BiNa₃Sb₂Se₆ (P1̄) was studied in G₀W₀@r2SCAN (with r2SCAN's spin-orbit coupling added), where its calculated least direct gap by G0W0 with spin-orbit coupling equals 1.64 eV and its calculated excess of the least direct gap over the band gap by G0W0 with spin-orbit coupling equals 0.11 eV.
ordered W₀.₅Mo₀.₅S₂ (Pmma) was studied in G₀W₀@r2SCAN (with r2SCAN's spin-orbit coupling added), where its calculated least direct gap by G0W0 with spin-orbit coupling equals 1.94 eV and its calculated excess of the least direct gap over the band gap by G0W0 with spin-orbit coupling equals 0.48 eV.
Cs2AlTi2BO8 (Pna21) was studied in G₀W₀@r2SCAN (with r2SCAN's spin-orbit coupling added), where its calculated least direct gap by G0W0 with spin-orbit coupling equals 6.91 eV and its calculated excess of the least direct gap over the band gap by G0W0 with spin-orbit coupling equals 0.00 eV.
TlNbI6 (R3) was studied in G₀W₀@r2SCAN (with r2SCAN's spin-orbit coupling added), where its calculated least direct gap by G0W0 with spin-orbit coupling equals 1.21 eV and its calculated excess of the least direct gap over the band gap by G0W0 with spin-orbit coupling equals 0.00 eV.
Within G₀W₀@r2SCAN, Li₂SiO₃ (Cmc2₁) is found to have a calculated least direct gap by G0W0 with spin-orbit coupling of 9.34 eV and a calculated excess of the least direct gap over the band gap by G0W0 with spin-orbit coupling of 0.36 eV.
Within G₀W₀@r2SCAN (with r2SCAN's spin-orbit coupling added), ordered Ta₀.₅Nb₀.₅OI₂ (P1) is found to have a calculated least direct gap by G0W0 with spin-orbit coupling of 1.86 eV and a calculated excess of the least direct gap over the band gap by G0W0 with spin-orbit coupling of 0.09 eV.
Within G₀W₀@r2SCAN, Si2O(BO3)2 (P321) is found to have a calculated least direct gap by G0W0 with spin-orbit coupling of 9.74 eV and a calculated excess of the least direct gap over the band gap by G0W0 with spin-orbit coupling of 0.17 eV.
rhombohedral perovskite NbKO₃ was studied in G₀W₀@r2SCAN (with r2SCAN's spin-orbit coupling added), where its calculated least direct gap by G0W0 with spin-orbit coupling equals 4.70 eV and its calculated excess of the least direct gap over the band gap by G0W0 with spin-orbit coupling equals 0.92 eV.